Computed values

compound, symmetry, system, functional, result
potassium niobium bismuth oxide K2NbBiO6, Fm-3m, -, DFT-PBEsol, electron effective mass 0.25 m_e
BaCuGaP2, I-4m2, +2.25% shear strain between [100] and [001], DFT-PBE, E(ε) − E(0) 0.192 meV per atom; shear stress 0.257 GPa
In2TeS, Ima2, +1% uniaxial strain along [100], DFT-PBEsol, theoretical E_gap 0.00 eV
Cs2HF, R-3m, -1.2% uniaxial strain along [0001], DFT (LDA), theoretical direct band gap 3.185 eV
scandium indium oxide ScInO3, R3c, -3% biaxial strain in the (0001) plane, DFT-PBE, (0001) out-of-plane strain 3.004 %
LiScTa, P63/mmc, -, DFT-PBE, E_f 0.37 eV per atom
Cs2LiSbCl6, Fm-3m, at 4 GPa, PBE0, theoretical E_gap 4.37 eV
nickel titanium silicide Ni4TiSi3, R3, -, DFT-PBE, density of electronic states g(E) within roughly 0.2 eV on either side of the Fermi level 0.669 states/eV per atom